Computed values

formula; system; functional; remark; result
interstitial H near the interface of amorphous HfO2 on amorphous In3GaZn2O8; 3.6 Å into the amorphous In3GaZn2O8 from interface 2, bonded to 1 O at charge +1, bonded to 1 In at charge -1; HISS; "one site in one model; one charge is only metastable; the glass itself may hold the carrier; the same calculation in HSE06 missed its lab check"; ε(+1/-1) − E_VBM, a-In3GaZn2O8 3.97 eV
interstitial H atom in the vicinity of the a-Al2O3/a-In3GaZn2O8 interface; depth of 5.8 Å in amorphous Al2O3 from interface 1, 1 O neighbor(s) in charge state +1, 2 Al neighbor(s) in charge state -1; r²SCAN; "one site in one model; one charge is only metastable; its depth differs with its charge; the same calculation in HSE06 missed its lab check"; "ε(+1/0) − E_VBM, a-In3GaZn2O8 4.12 eV; ε(+1/-1) − E_VBM, a-In3GaZn2O8 2.61 eV"